Hf4O4TeS3 (space group I4mm, no. 107), ordering with I4mm symmetry, 43% of pairs unlike
functional: vdW-DF3-opt2
remark: doubtful: it includes the strain energy of another functional's geometry
energy relative to the I4mm ordering with 57% unlike pairs: 0.009 meV per atom